Computed values

Calculations on randomly placed Sn atoms on Ta sites in Ta in Im3̄m (N_defects/N_sites = 12.0/100) with LDA on PBEsol geometries yield a density of states at the Fermi level of 0.95 states/(eV atom).